{"formula": "Ba3P4Zn2", "sg": "No. 12", "xc": "PBEsol", "lowest zone-center optical phonon frequency (negative if imaginary) [cm⁻¹]": 55.15}
{"formula": "AgGa2PTe2", "sg": "No. 119", "xc": "r²SCAN", "volumetric mass density [g/cc]": 5.502, "mean NN distance [Å]": 2.547, "unit-cell edge length a [Å]": 4.121, "cell parameter along the c axis [Å]": 18.96, "average P-site bond length (4 nearest neighbors) [Å]": 2.428}
{"formula": "CdZnSeTe", "sg": "P3m1", "case": "-1.5% biaxial strain in the (0001) plane", "xc": "mBEEF", "calculated electronic band gap [eV]": 0.73}
{"formula": "ordered Mg1.5Zn0.5SiO4", "sg": "No. 8", "case": "+3% strain along [001], no Poisson relaxation", "xc": "PBEsol", "energy relative to the unstrained structure [meV atom⁻¹]": 7.938, "uniaxial stress (tension positive) [GPa]": 9.261}
{"formula": "PtZn2Al", "sg": "Pmmn", "xc": "r²SCAN+rVV10", "formation enthalpy [eV/atom]": -0.51}
{"formula": "FeMnNbSn", "sg": "No. 216", "xc": "PET-OMat-S (machine-learned potential)", "formation enthalpy [eV/atom]": -0.06}
{"formula": "Y2HfC3", "sg": "I4/mmm", "xc": "HISS", "calculated electronic band gap [eV]": 0.00}
{"formula": "GeIr2Zn", "sg": "No. 225", "case": "using the Ni2ZnGe cell parameters", "xc": "PBEsol", "calculated electronic band gap [eV]": 0.00}
{"formula": "CsKS", "sg": "No. 194", "xc": "LDA", "formation enthalpy [eV/atom]": -1.19}
{"formula": "lithium hafnium chloride (Li2HfCl6)", "sg": "No. 148", "xc": "rVV10", "remark": "without LO-TO splitting", "maximum zone-center phonon frequency (no LO-TO splitting) [cm⁻¹]": 318}
{"formula": "ordered Mg0.25Hg0.75S0.5Se0.5", "sg": "No. 166", "xc": "r²SCAN", "volumetric mass density [g/cc]": 8.157, "mean NN distance [Å]": 2.764, "unit-cell edge length a [Å]": 3.917, "cell parameter along the c axis [Å]": 38.99, "average Hg-site bond length (6 nearest neighbors) [Å]": 2.827}
{"formula": "Co2In2Ge", "sg": "P-3m1", "xc": "LDA", "electronic density of states near the Fermi level (within about 0.2 eV) [states/eV per atom]": 0.729}
{"formula": "BaLaTe2", "sg": "No. 166", "xc": "PBEsol", "second-order elastic constant C13 [GPa]": 37.49, "second-order elastic constant C33 [GPa]": 63.41, "second-order elastic constant C44 [GPa]": 39.76, "Poisson's ratio from the Hill-averaged bulk and shear moduli": 0.282, "aggregate compressional wave velocity VP [km s⁻¹]": 3.542, "transverse sound velocity vt of the polycrystalline aggregate [km s⁻¹]": 1.951}
{"formula": "Cu4TiTe4", "sg": "I-42m", "xc": "PBEsol", "B0 [GPa]": 64}
{"formula": "IrNi2Y3", "sg": "No. 123", "xc": "HSE03", "mean atomic volume [Å^3/atom]": 19.4}
{"formula": "rhombohedral CuO2Sc", "case": "biaxially strained by +1.5% in the (11-20) plane, cell otherwise fixed", "xc": "HSE06", "mean NN distance [Å]": 1.927, "shortest O–neighbor distance in the first coordination shell [Å]": 1.858, "maximum first-shell bond length around oxygen [Å]": 1.858}
{"formula": "K2PtSe2", "sg": "Immm", "case": "+0.75% shear strain between [100] and [010]", "xc": "r²SCAN", "mean NN distance [Å]": 2.832, "shortest K–neighbor distance in the first coordination shell [Å]": 3.345, "maximum first-shell bond length around potassium [Å]": 4.280}
{"formula": "Co2Cu5Ni", "sg": "No. 139", "xc": "LDA", "electronic density of states near the Fermi level (within about 0.4 eV) [states/eV per atom]": 1.278, "spin polarization ratio near the Fermi energy [%]": -68.82, "maximum site-projected spin moment [μB]": 1.341}
{"formula": "IrNiTa", "sg": "No. 194", "xc": "SCAN+rVV10", "mean atomic volume [Å^3/atom]": 13.5}
{"formula": "Ca6O2Se3", "sg": "No. 12", "case": "ε_biax = -0.5% in the (001) plane", "xc": "r²SCANh", "mean atomic volume [Å^3/atom]": 22.5}
{"formula": "In4P3N", "sg": "R3m", "xc": "optB88-vdW", "electronic density of states near the Fermi level (within about 0.2 eV) [states/eV per atom]": 0.062}
{"formula": "AgBaSrZn", "sg": "No. 160", "xc": "r²SCAN", "electronic density of states near the Fermi level (within about 0.2 eV) [states/eV per atom]": 0.833, "direction-averaged Drude plasma frequency [eV]": 3.637, "basal-plane Drude plasma energy ħω_p [eV]": 3.803, "ωp ∥ c [eV]": 3.279, "mean ρ0 × λ over crystal directions [10⁻¹⁶ Ω m²]": 18.95, "basal-plane resistivity scaling figure of merit (ρ0λ) [10⁻¹⁶ Ω m²]": 17.21}
{"formula": "LaPdSi", "sg": "No. 187", "xc": "PBEsol", "electronic density of states near the Fermi level (within about 0.2 eV) [states/eV per atom]": 0.807, "average band velocity magnitude at EF [10⁵ m/s]": 3.566, "polycrystalline shear modulus in the Voigt-Reuss-Hill approximation [GPa]": 23.31, "Young's modulus E in the Hill approximation [GPa]": 64.80, "second-order elastic constant C11 [GPa]": 153.0, "second-order elastic constant C12 [GPa]": 100.8}
{"formula": "ordered Mg0.25Zn0.75Se0.75Te0.25", "sg": "No. 156", "xc": "PET-OMAD-S (machine-learned potential)", "mean atomic volume [Å^3/atom]": 24.7}
{"formula": "CdMnO2Se2Sr2", "sg": "No. 8", "xc": "WC", "maximum site-projected spin moment [μB]": 4.211}
{"formula": "cadmium gallate (CdGa2O4)", "sg": "No. 111", "case": "ε_biax = -1.2% in the (001) plane", "xc": "PBEsol", "remark": "without LO-TO splitting", "maximum zone-center phonon frequency (no LO-TO splitting) [cm⁻¹]": 666}
{"formula": "cadmium oxide (CdO)", "sg": "No. 223", "xc": "PBE0", "calculated electronic band gap [eV]": 2.28, "expt.": "CdO (phase not stated): band gap = 0.84 eV (low-temperature data where available)"}
{"formula": "MoTa4Ti", "sg": "No. 12", "xc": "PET-OMat-S (machine-learned potential)", "polycrystalline shear modulus in the Voigt-Reuss-Hill approximation [GPa]": 47.12, "Young's modulus E in the Hill approximation [GPa]": 129.9, "Poisson's ratio from the Hill-averaged bulk and shear moduli": 0.378, "aggregate compressional wave velocity VP [km s⁻¹]": 4.201, "transverse sound velocity vt of the polycrystalline aggregate [km s⁻¹]": 1.859, "elastic Debye temperature θD [K]": 240.1}
{"formula": "CaMnSi2O6", "sg": "R-3", "case": "-3% uniaxial strain along [11-20]", "xc": "HSE06", "maximum site-projected spin moment [μB]": 4.458, "energy relative to the unstrained structure [meV atom⁻¹]": 4.179, "uniaxial stress (tension positive) [GPa]": -3.446}
{"formula": "ordered Cd0.5Mg0.5S0.5Te0.5", "sg": "No. 25", "xc": "PBEsol", "calculated electronic band gap [eV]": 1.08}
{"formula": "ordered TiZn0.75Hg0.25", "sg": "No. 139", "xc": "BEEF-vdW", "formation enthalpy [eV/atom]": -0.07}
{"formula": "CoPtSe4", "sg": "No. 10", "case": "+1.5% strain applied along the [010] axis", "xc": "LDA", "calculated electronic band gap [eV]": 0.00}